Computed values

We ran r2SCAN on LuScRh2 (331) (Fm-3m, No. 225) and found that its work function is 3.55 eV. When Nb5In (001) (C2/m, No. 12) is calculated with r2SCAN, the work function is 4.16 eV. We ran r2SCAN on CaNi2Ge (0001) (P6_3/mmc, No. 194) (nonmagnetic calculation) and found that its work function is 2.20 eV. We ran r2SCAN on La5N4 (011) (Immm, No. 71) and found that its work function is 2.38 eV. We ran r2SCAN on Ru4Ir3 (10-10) (P6_3/m, No. 176) and found that its work function is 4.88 eV. We ran r2SCAN on Pd5SnP (112) (P4/mmm, No. 123) and found that its work function is 4.77 eV. When C54 titanium digermanide (001) (Fddd, No. 70) is calculated with LDA, the work function is 4.30 eV. When Tb2Ni2Sn (211) (P4/mbm, No. 127) (nonmagnetic calculation) is calculated with r2SCAN, the work function is 3.63 eV. When HfTa4As4 (110) (I4/m, No. 87) is calculated with r2SCAN, the work function is 4.17 eV. We ran r2SCAN+rVV10 on Y3ZrO (111) (Pm-3m, No. 221) and found that its work function is 3.65 eV. Measurements on Cr3B4 (Immm) find a work function of 3.14 eV (298 K). When Cr3B4 (114) (Immm, No. 71) is calculated with r2SCAN, the work function is 4.60 eV. We ran r2SCAN on Ti4Mo2Si5 (110) (Ibam, No. 72) and found that its work function is 4.85 eV. We ran r2SCAN on SnV6O12 (0001) (R-3, No. 148) and found that its work function is 4.97 eV. When Nb4N5 (100) (I4/m, No. 87) is calculated with r2SCAN, the work function is 3.74 eV. We ran r2SCAN on the (110) surface of Ho2Ir3Ga9 (Cmcm) and found that its work function is 4.58 eV. When Hg3Sb2As4 (20-1) (C2/c, No. 15) is calculated with r2SCAN+rVV10, the work function is 4.72 eV. When CoIr (112) (I4_1/amd, No. 141) is calculated with r2SCAN, the work function is 5.23 eV. When ZrIrSn (30-32) (P-62m, No. 189) is calculated with PBEsol, the work function is 4.21 eV. When the (331) surface of GdNi2 (Fd-3m) is calculated with r2SCAN, the work function is 3.23 eV. We ran r2SCAN on Y2FeCo2 (013) (Immm, No. 71) and found that its work function is 3.46 eV. We ran r2SCAN on the (010) surface of Sr3Au3Al2 (Cmcm) and found that its work function is 2.35 eV. Experimentally, EuO (Fm-3m) has a work function of 1.8 eV. We ran r2SCAN+rVV10 on europium monoxide (210) (Fm-3m, No. 225) and found that its work function is 2.33 eV. When the (311) surface of Sc2Ir5ZnB2 (P4/mbm) is calculated with r2SCAN, the work function is 4.58 eV. We ran r2SCAN on the (001) surface of HfNbSb (I4/mmm) and found that its work function is 3.40 eV. We ran r2SCAN on the (101) surface of Pr2GeAs (Cmcm) and found that its work function is 3.34 eV. When Nb5Sn (151) (Cmmm, No. 65) is calculated with r2SCAN, the work function is 4.22 eV. When NiAs-type chromium antimonide (11-24) is calculated with r2SCAN, the work function is 4.45 eV. When AlZr3N2 (10-12) (P6_3/mmc, No. 194) is calculated with r2SCAN+rVV10, the work function is 3.50 eV. We ran r2SCAN on CrB-type HfAl (021) and found that its work function is 4.48 eV. We ran r2SCAN on Y4PtS2 (011) (Cmcm, No. 63) and found that its work function is 2.73 eV. We ran PBEsol on cubic perovskite BaMoO3 (210) (Pm-3m, No. 221) and found that its work function is 2.42 eV. When MgNiIn4 (021) (Cmcm, No. 63) (nonmagnetic calculation) is calculated with r2SCAN, the work function is 3.87 eV.